Crystal & Space group & System & Method & Remark & Result \\
\hline
Ge$_{2}$SiC & P$\bar{4}$m2 & aluminum atom occupying a silicon lattice site (Al$_{\mathrm{Si}}$), substituted fraction x = 1/8 & r²SCAN & - & N(E) within ~0.4 eV of E$_{F}$ 0.141 states/eV per atom \\
WMoTe4 & Pmn21 & - & PBE+D3(BJ) & - & N(E) within ~0.4 eV of E$_{F}$ 0.330 states/eV per atom \\
zirconium osmium phosphide ZrOsP & P31m & sulfur atom occupying a phosphorus lattice site (S$_{\mathrm{P}}$) (next to 6 Os and 3 Zr), substituted fraction x = 1/9 & r²SCAN & doubtful: the average over energy may be far from the value at the Fermi level itself, and can even change the other way & N(E) within ~0.4 eV of E$_{F}$ 0.436 states/eV per atom \\
6R-CaSi$_{2}$ & R$\bar{3}$m & strontium atom occupying a calcium lattice site (Sr$_{\mathrm{Ca}}$), substituted fraction x = 1/8 & PBEsol & - & N(E) within ~0.4 eV of E$_{F}$ 0.193 states/eV per atom \\
ordered MoSe$_{0.75}$Te$_{1.25}$ & Pm & phosphorus atom occupying a tellurium lattice site (P$_{\mathrm{Te}}$) (site 2 of 5), dopant: P, 10% & rev-vdW-DF2 & - & N(E) within ~0.4 eV of E$_{F}$ 0.363 states/eV per atom \\
La$_{2}$CCl & R$\bar{3}$m & - & PBEsol & - & N(E) within ~0.4 eV of E$_{F}$ 0.364 states/eV per atom \\
ordered Mg$_{1.5}$Zn$_{0.5}$In & P$\bar{6}$2m & neutral missing indium atom (v$_{\mathrm{In}}$), 36 atoms per supercell & r2SCAN+SOC & - & N(E) within ~0.4 eV of E$_{F}$ 0.380 states/eV per atom \\
scandium vanadium telluride Sc$_{6}$VTe$_{2}$ & P$\bar{6}$2m & - & LDA & - & N(E) within ~0.4 eV of E$_{F}$ 0.829 states/eV per atom \\
Hf3TiAuZn & Cm & - & PBEsol & - & N(E) within ~0.4 eV of E$_{F}$ 0.645 states/eV per atom; mixing energy relative to Hf$_{4}$AuZn and Ti$_{4}$AuZn in the C2/m structure 6.544 meV/atom \\
Sc-Ag compound ScAg$_{2}$ & I4/mmm & hafnium atom occupying a scandium lattice site (Hf$_{\mathrm{Sc}}$), dopant: Hf, 20% & LDA & - & N(E) within ~0.4 eV of E$_{F}$ 0.433 states/eV per atom \\
Ti2BSn & P63/mmc & neutral Ti interstitial, 32-atom cell & SCAN & - & N(E) within ~0.4 eV of E$_{F}$ 0.422 states/eV per atom \\
CSi$_{5}$ & C2/m & - & r²SCAN & - & N(E) within ~0.4 eV of E$_{F}$ 0.045 states/eV per atom \\
Zr3CN2 & P-3m1 & neutral N vacancy, 24-atom cell & PBEsol & - & N(E) within ~0.4 eV of E$_{F}$ 0.297 states/eV per atom \\
tantalum indium sulfide TaInS$_{2}$ & P3m1 & - & rSCAN & - & N(E) within ~0.4 eV of E$_{F}$ 0.363 states/eV per atom \\
iridium platinum oxide IrPtO$_{4}$ & Cmmm & fluorine atom occupying an oxygen lattice site (F$_{\mathrm{O}}$) (next to 1 Ir and 2 Pt), substituted fraction x = 1/16 & PBEsol & - & N(E) within ~0.4 eV of E$_{F}$ 0.547 states/eV per atom \\
Mn-Co-Ni compound MnCoNi$_{6}$ & P4/mmm & - & PBE & - & N(E) within ~0.4 eV of E$_{F}$ 1.170 states/eV per atom; spin polarization ratio near the Fermi energy -50.58 %; max. atomic spin moment m$_{s}$ 3.296 Bohr magnetons \\
Ba2FeNbO6 & P4/mmm & Cl substituting for O (next to 1 Fe and 1 Nb), 16.7% Cl & PBEsol & not the ground state & N(E) within ~0.4 eV of E$_{F}$ 0.252 states/eV per atom; spin polarization ratio near the Fermi energy -57.97 %; net spin magnetic moment per cell 3.397 Bohr magnetons; max. atomic spin moment m$_{s}$ 3.085 Bohr magnetons \\
ordered Zr$_{0.5}$Ti$_{0.5}$N & R$\bar{3}$m & tungsten atom occupying a zirconium lattice site (W$_{\mathrm{Zr}}$), substituted fraction x = 1/7 & WC & - & N(E) within ~0.4 eV of E$_{F}$ 0.391 states/eV per atom \\
cobalt platinum nickel silicide CoPt$_{2}$NiSi$_{4}$ & Pm & - & PBEsol & - & N(E) within ~0.4 eV of E$_{F}$ 0.261 states/eV per atom \\
LiFeAs & P4/nmm & Ge substituting for As, 1 in 8 & PBEsol & - & N(E) within ~0.4 eV of E$_{F}$ 0.618 states/eV per atom; spin polarization ratio near the Fermi energy -28.10 %; max. atomic spin moment m$_{s}$ 1.111 Bohr magnetons \\
W-Al compound WAl$_{4}$ & I4/m & tantalum atom occupying a tungsten lattice site (Ta$_{\mathrm{W}}$), substituted fraction x = 1/5 & RPBE & - & N(E) within ~0.4 eV of E$_{F}$ 0.462 states/eV per atom \\
barium zirconium telluride BaZrTe$_{6}$ & Amm2 & neutral tellurium self-interstitial (Te$_{\mathrm{i}}$), 32 atoms per supercell & PBE+D3(BJ) & - & N(E) within ~0.4 eV of E$_{F}$ 0.386 states/eV per atom \\
cubic perovskite MoBaO$_{3}$ & - & - & LDA & - & N(E) within ~0.4 eV of E$_{F}$ 0.374 states/eV per atom \\
ordered Sn$_{0.5}$Ge$_{0.25}$Si$_{0.25}$ & R3m & - & PBE & - & N(E) within ~0.4 eV of E$_{F}$ 0.204 states/eV per atom \\